Calculated properties

harmonic transition-state theory on rev-vdW-DF2 run on reaction Ru(PhEt)(chd)* + O* → Ru(cyclo[C(CHCH3)CHCHCHCHCH])(chd)* + OH* on Ru(10-11), PhEt: ethylbenzene, chd: 1,3-cyclohexadiene (remark: this method missed its lab check on barriers; an adsorbed state has a lower form, perhaps behind a barrier) finished: log10 of the forward rate constant in s⁻¹ (200 °C, per site at unit coverages) = -2.8, log10 of the forward rate constant in s⁻¹ (300 °C, per site at unit coverages) = 0.0, log10 of the forward rate constant in s⁻¹ (400 °C, per site at unit coverages) = 2.0
harmonic transition-state theory on rev-vdW-DF2 run on reaction Al(C2H5)2(hfac)* → Al(C2H5)2* + hfac* on Al/Cu-terminated θ-CuAl2(101), hfac: hexafluoroacetylacetonate (remark: this method missed its lab check on barriers; the path may rise further; only an estimate, as no saddle converged) finished: log10 of the forward rate constant in s⁻¹ (200 °C) = 3.5, log10 of the forward rate constant in s⁻¹ (300 °C) = 5.2, log10 of the forward rate constant in s⁻¹ (400 °C) = 6.4, log10 of the reaction probability per collision from the gas (300 °C) = -0.1
harmonic transition-state theory on RPBE//rev-vdW-DF2 run on reaction Hf(CH3)2Cp2* + H* → Hf(CH3)Cp2* + CH4* on Si-terminated HfSi(210) (axes b < c < a) (remark: the saddle is only one stage's, and another may be higher; DFT didn't follow the whole path) finished: log10 of the forward rate constant in s⁻¹ (200 °C, per site at unit coverages) = -2.6, log10 of the forward rate constant in s⁻¹ (300 °C, per site at unit coverages) = 0.1, log10 of the forward rate constant in s⁻¹ (400 °C, per site at unit coverages) = 2.1, log10 of the backward rate constant in s⁻¹ (300 °C, per site at unit coverages) = -1.5
harmonic transition-state theory on optB88-vdW//rev-vdW-DF2 run on scission of surface-bound CCCHCO into surface-bound CHCC and CO on Ir(100) (remark: the same calculation in rev-vdW-DF2 missed its lab check on barriers) finished: log10 of the forward rate constant in s⁻¹ (200 °C) = 5.6, log10 of the forward rate constant in s⁻¹ (300 °C) = 7.0, log10 of the forward rate constant in s⁻¹ (400 °C) = 8.0, log10 of the backward rate constant in s⁻¹ (300 °C, per site at unit coverages) = 2.2
harmonic transition-state theory on rev-vdW-DF2 run on reaction Hf(N(CH3)2)4(NH2)* → Hf(N(CH3)2)3(NH2)* + N(CH3)2* on Hf/N-terminated HfN(100) (remark: this method missed its lab check on barriers) finished: log10 of the forward rate constant in s⁻¹ (200 °C) = 6.8, log10 of the forward rate constant in s⁻¹ (300 °C) = 8.0, log10 of the forward rate constant in s⁻¹ (400 °C) = 8.8, log10 of the backward rate constant in s⁻¹ (300 °C, per site at unit coverages) = 1.7
harmonic transition-state theory on RPBE//rev-vdW-DF2 run on reaction SiIOCH3* → SiOCH3* + I* on Si-terminated ZrSi2(021) (axes c < a < b) finished: log10 of the forward rate constant in s⁻¹ (200 °C) = 9.1, log10 of the forward rate constant in s⁻¹ (300 °C) = 9.7, log10 of the forward rate constant in s⁻¹ (400 °C) = 10.1, log10 of the backward rate constant in s⁻¹ (300 °C, per site at unit coverages) = 2.2
harmonic transition-state theory on r2SCAN+rVV10//rev-vdW-DF2 run on the reaction Rh(cyclo[CH2CHCHCHCHCH])* → Rh* + cyclo[CH2CHCHCHCHCH]* on Rh(100) (remark: the same calculation in rev-vdW-DF2 missed its lab check on barriers; a bond is so stretched that an adsorbate may be little more than its pieces) finished: log10 of the forward rate constant in s⁻¹ (200 °C) = 9.2, log10 of the forward rate constant in s⁻¹ (300 °C) = 9.8, log10 of the forward rate constant in s⁻¹ (400 °C) = 10.2
harmonic transition-state theory on RPBE//rev-vdW-DF2 run on AlCl3* dissociation to AlCl2* and Cl* on the Al/Rh-terminated RhAl(110) surface at a preadsorbed F coverage of 11.9 nm⁻², in-plane cell area 1.01 nm² (remark: the surface itself rearranges; the layer rearranges into a lower form than its reference; an adsorbed state may be short-lived; it may split as it lands; counts from the reactant's rearranged layer; may include a further rebuilding of the surface; may be too fast, as any rise to the separated fragments isn't counted; the reactant is unbound in this method, so this means little) finished: log10 of the forward rate constant in s⁻¹ (200 °C) = 12.0, log10 of the forward rate constant in s⁻¹ (300 °C) = 12.1, log10 of the forward rate constant in s⁻¹ (400 °C) = 12.2
harmonic transition-state theory on rev-vdW-DF2 run on H2* → 2 H* on Al/Ir-terminated IrAl(110) with 4.9 I atoms per nm² preadsorbed, in-plane cell area 1.02 nm² (remark: this method missed its lab check on clean surfaces' barriers; it may split as it lands) finished: log10 of the forward rate constant in s⁻¹ (200 °C) = -0.4, log10 of the forward rate constant in s⁻¹ (300 °C) = 1.4, log10 of the forward rate constant in s⁻¹ (400 °C) = 2.7
harmonic transition-state theory on RPBE//rev-vdW-DF2 run on reaction HF* → F* + H* on Ru/Si-terminated CsCl-type RuSi(110) precovered with 10.3 F per nm², in-plane cell area 0.97 nm² (remark: the surface itself rearranges; the layer rearranges into a lower form than its reference; the layer has a lower arrangement that the search missed; the barrier may be too high, as the path starts above the reactants' lowest state; counts from the reactant's rearranged layer; the top may be too high, as its layer is in a higher form than the reactant's; the search may have missed a lower arrangement of the layer; may include a further rebuilding of the surface; the layer is metastable; a lower path, on which other bonds change too, may exist) finished: log10 of the forward rate constant in s⁻¹ (200 °C) = -6.2, log10 of the forward rate constant in s⁻¹ (300 °C) = -2.9, log10 of the forward rate constant in s⁻¹ (400 °C) = -0.5
harmonic transition-state theory on RPBE//rev-vdW-DF2 run on the reaction Al(CH2CHCH2)(N(CH3)2)* → Al(N(CH3)2)* + CH2CHCH2* on Al-terminated NiAl(100) finished: log10 of the forward rate constant in s⁻¹ (200 °C) = 4.7, log10 of the forward rate constant in s⁻¹ (300 °C) = 6.2, log10 of the forward rate constant in s⁻¹ (400 °C) = 7.2, log10 of the backward rate constant in s⁻¹ (300 °C, per site at unit coverages) = 2.4
harmonic transition-state theory on RPBE//rev-vdW-DF2 run on CH2N(a) → HCN(a) + H(a) on CoSi2(110)-Co/Si finished: log10 of the forward rate constant in s⁻¹ (200 °C) = 1.7, log10 of the forward rate constant in s⁻¹ (300 °C) = 3.7, log10 of the forward rate constant in s⁻¹ (400 °C) = 5.0, log10 of the backward rate constant in s⁻¹ (300 °C, per site at unit coverages) = 8.2
harmonic transition-state theory on optB88-vdW//rev-vdW-DF2 run on the reaction Si2H6* → SiH3SiH2* + H* on Ni/Si-terminated NiSi(111) precovered with 0.6 iPr-dad per nm², 1.54 nm² cell, iPr-dad: 1,4-diisopropyl-1,4-diazabutadiene (remark: the same calculation in rev-vdW-DF2 missed its lab check on clean surfaces' barriers; an adsorbed state may be short-lived) finished: log10 of the forward rate constant in s⁻¹ (200 °C) = 12.8, log10 of the forward rate constant in s⁻¹ (300 °C) = 12.8, log10 of the forward rate constant in s⁻¹ (400 °C) = 12.9
harmonic transition-state theory on RPBE//rev-vdW-DF2 run on reaction Si(CH3)2(N(C(CH3)(NCH(CH3)2))(CH(CH3)2))* → Si(CH3)(N(C(CH3)(NCH(CH3)2))(CH(CH3)2))* + CH3* on Co(0001) finished: log10 of the forward rate constant in s⁻¹ (200 °C) = -1.7, log10 of the forward rate constant in s⁻¹ (300 °C) = 0.7, log10 of the forward rate constant in s⁻¹ (400 °C) = 2.4, log10 of the backward rate constant in s⁻¹ (300 °C, per site at unit coverages) = -1.9
harmonic transition-state theory on r2SCAN+rVV10//rev-vdW-DF2 run on surface reaction MoO2I2_ads → MoO2I_ads + I_ads on Mo(110) with 7.1 × 10¹⁴ cm⁻² of preadsorbed CH3, in-plane cell area 1.12 nm² (remark: the same calculation in rev-vdW-DF2 missed its lab check on clean surfaces' barriers; the barrier may be too high, as the path starts above the reactants' lowest state; the saddle has no imaginary mode on a rigid slab; DFT didn't follow the whole path; may be too fast, as any rise to the separated fragments isn't counted) finished: log10 of the forward rate constant in s⁻¹ (200 °C) = 1.6, log10 of the forward rate constant in s⁻¹ (300 °C) = 3.4, log10 of the forward rate constant in s⁻¹ (400 °C) = 4.7, log10 of the reaction probability per collision from the gas (300 °C, if the layer doesn't block it) = 0.0
harmonic transition-state theory on r2SCAN+rVV10//rev-vdW-DF2 run on cleavage of chlorine from surface-bound AlHCl, with AlH and Cl both staying adsorbed, on Ni2Al3(10-11) terminated by aluminum (remark: the same calculation in rev-vdW-DF2 missed its lab check on barriers) finished: log10 of the forward rate constant in s⁻¹ (200 °C) = 9.5, log10 of the forward rate constant in s⁻¹ (300 °C) = 10.0, log10 of the forward rate constant in s⁻¹ (400 °C) = 10.4, log10 of the backward rate constant in s⁻¹ (300 °C, per site at unit coverages) = 7.2
harmonic transition-state theory on r2SCAN+rVV10//rev-vdW-DF2 run on the reaction SiH2I2* → SiH2I* + I* on Si-terminated NiSi2(111) precovered with 7.8 Cl per nm², 1.15 nm² cell (remark: the same calculation in rev-vdW-DF2 missed its lab check on clean surfaces' barriers; the barrier may be too high, as the path starts above the reactants' lowest state; the surface itself rearranges; the layer rearranges into a higher form than its reference, and a lower one may exist) finished: log10 of the forward rate constant in s⁻¹ (200 °C) = -20.9, log10 of the forward rate constant in s⁻¹ (300 °C) = -15.2, log10 of the forward rate constant in s⁻¹ (400 °C) = -11.2, log10 of the reaction probability per collision from the gas (300 °C, if the layer doesn't block it) = -29.4
harmonic transition-state theory on RPBE//rev-vdW-DF2 run on the reaction CH2CHCO* + O* → CHCHCO* + OH* on Ni(111) finished: log10 of the forward rate constant in s⁻¹ (200 °C, per site at unit coverages) = 1.6, log10 of the forward rate constant in s⁻¹ (300 °C, per site at unit coverages) = 3.7, log10 of the forward rate constant in s⁻¹ (400 °C, per site at unit coverages) = 5.1, log10 of the backward rate constant in s⁻¹ (300 °C, per site at unit coverages) = 4.0
harmonic transition-state theory on r2SCAN+rVV10//rev-vdW-DF2 run on the reaction SiCl4* → SiCl3* + Cl* on Co/Si-terminated CoSi(100) precovered with 6.8 Cl per nm², 1.17 nm² cell (remark: the same calculation in rev-vdW-DF2 missed its lab check on clean surfaces' barriers; the surface itself rearranges; the layer rearranges into a higher form than its reference, and a lower one may exist; DFT didn't follow the whole path; the slab's lower magnetic state isn't used; may be too fast, as any rise to the separated fragments isn't counted) finished: log10 of the forward rate constant in s⁻¹ (200 °C) = -8.4, log10 of the forward rate constant in s⁻¹ (300 °C) = -5.0, log10 of the forward rate constant in s⁻¹ (400 °C) = -2.6, log10 of the reaction probability per collision from the gas (300 °C, if the layer doesn't block it) = -17.6
harmonic transition-state theory on r2SCAN+rVV10//rev-vdW-DF2 run on reaction ZrF* + H* → Zr* + HF* on Al-terminated D023-ZrAl3(110) (remark: the same calculation in rev-vdW-DF2 missed its lab check on barriers; the saddle is only one stage's, and another may be higher; DFT didn't follow the whole path) finished: log10 of the forward rate constant in s⁻¹ (200 °C, per site at unit coverages) = -16.5, log10 of the forward rate constant in s⁻¹ (300 °C, per site at unit coverages) = -11.3, log10 of the forward rate constant in s⁻¹ (400 °C, per site at unit coverages) = -7.7, log10 of the backward rate constant in s⁻¹ (300 °C, per site at unit coverages) = 12.4
harmonic transition-state theory on optB88-vdW//rev-vdW-DF2 run on reaction Al(C2H5)(dmap)* → Al(dmap)* + C2H5* on Al/Cu-terminated η2-CuAl(001) (axes b < c < a), dmap: 1-dimethylamino-2-propoxide (remark: the same calculation in rev-vdW-DF2 missed its lab check on barriers) finished: log10 of the forward rate constant in s⁻¹ (200 °C) = 3.5, log10 of the forward rate constant in s⁻¹ (300 °C) = 5.1, log10 of the forward rate constant in s⁻¹ (400 °C) = 6.2, log10 of the backward rate constant in s⁻¹ (300 °C, per site at unit coverages) = 3.9
harmonic transition-state theory on optB88-vdW//rev-vdW-DF2 run on the reaction CH2NH2* → CH2* + NH2* on Pt(111) (remark: the same calculation in rev-vdW-DF2 missed its lab check on barriers) finished: log10 of the forward rate constant in s⁻¹ (200 °C) = -4.3, log10 of the forward rate constant in s⁻¹ (300 °C) = -1.0, log10 of the forward rate constant in s⁻¹ (400 °C) = 1.4, log10 of the backward rate constant in s⁻¹ (300 °C, per site at unit coverages) = 3.6
harmonic transition-state theory on rev-vdW-DF2 run on elementary step SiH3CH3* → CH3* + SiH3* on the Si-terminated tetragonal MoSi2(112) slab bearing 9.7 CO species per nm², in-plane cell area 1.24 nm² (remark: this method missed its lab check on clean surfaces' barriers; the surface itself rearranges; the layer rearranges into a lower form than its reference; an adsorbed state may be short-lived; the layer has a lower arrangement that the search missed; the barrier may be too high, as the path starts above the reactants' lowest state; counts from the reactant's rearranged layer; the top may be too high, as its layer is in a higher form than the reactant's; may include a further rebuilding of the surface; only an estimate, as no saddle converged) finished: log10 of the forward rate constant in s⁻¹ (200 °C) = -16.5, log10 of the forward rate constant in s⁻¹ (300 °C) = -11.6, log10 of the forward rate constant in s⁻¹ (400 °C) = -8.1
harmonic transition-state theory on r2SCAN+rVV10//rev-vdW-DF2 run on reaction Ru(acac)3* → Ru(acac)2* + acac* on Al-terminated RuAl(100) precovered with 2.5 CH3 per nm², 1.61 nm² cell, acac: acetylacetonate (remark: the same calculation in rev-vdW-DF2 missed its lab check on clean surfaces' barriers; DFT didn't follow the whole path; may be too fast, as any rise to the separated fragments isn't counted) finished: log10 of the forward rate constant in s⁻¹ (200 °C) = 10.8, log10 of the forward rate constant in s⁻¹ (300 °C) = 11.1, log10 of the forward rate constant in s⁻¹ (400 °C) = 11.3
harmonic transition-state theory on r2SCAN+rVV10//rev-vdW-DF2 run on cleavage of iodine from surface-bound MoOI4, with MoOI3 and I both staying adsorbed, on Mo5Si3(110) terminated by silicon (remark: the same calculation in rev-vdW-DF2 missed its lab check on barriers) finished: log10 of the forward rate constant in s⁻¹ (200 °C) = 11.9, log10 of the forward rate constant in s⁻¹ (300 °C) = 12.1, log10 of the forward rate constant in s⁻¹ (400 °C) = 12.1, log10 of the backward rate constant in s⁻¹ (300 °C, per site at unit coverages) = 0.3, log10 of the reaction probability per collision from the gas (300 °C) = 0.0
harmonic transition-state theory on r2SCAN+rVV10//rev-vdW-DF2 run on reaction CH4* → CH3* + H* on Si-terminated PtSi(011) (axes b < a < c) precovered with 3.8 CH3 per nm², in-plane cell area 1.58 nm² (remark: the same calculation in rev-vdW-DF2 missed its lab check on clean surfaces' barriers) finished: log10 of the forward rate constant in s⁻¹ (200 °C) = -2.8, log10 of the forward rate constant in s⁻¹ (300 °C) = -0.5, log10 of the forward rate constant in s⁻¹ (400 °C) = 1.0, log10 of the backward rate constant in s⁻¹ (300 °C, per site at unit coverages) = -9.2, log10 of the reaction probability per collision from the gas (300 °C, if the layer doesn't block it) = -11.6